We ran PBEsol on rhombohedral SrLa2Rh9 (space group R-3m) and found that its DOS within ~0.4 eV of EF is 1.047 states/eV per atom. When the tetragonal Mg3WRh4 (100) surface (space group I4/mmm) (6.5-Å-thick slab) is calculated with r2SCAN+D3(BJ)-ATM, the calculated Eg is 0.00 eV. We ran HSE06+D3(BJ) on monoclinic Sn4S3Se3Te2 (space group Pm) and found that its DOS within ~0.4 eV of EF is 0.136 states/eV per atom. When the rhombohedral Zn4SSe2Te (11-20) surface (space group R3m) (10.0-Å-thick slab) is calculated with HSE06, the E_vac − E_VBM is 5.93 eV. When the monoclinic Pt4Ag (001) surface (space group C2/m) (12.0-Å-thick slab) is calculated with PBEsol, the surface energy γ is 2.29 J/m^2. When the tetragonal Mn2Hg5 (100) surface (space group P4/mbm) (14.6-Å-thick slab) is calculated with r2SCAN, the WF is 4.14 eV. We ran r2SCAN on the monoclinic Cs3BP2 (110) surface (space group C2/c) (6.6-Å-thick slab) and found that its calculated Eg is 1.43 eV. We ran rev-vdW-DF2 on the tetragonal Rh4PdAl5 (110) surface (space group P4/mmm) (6.3-Å-thick slab) and found that its DOS within ~0.2 eV of EF is 0.550 states/eV per atom.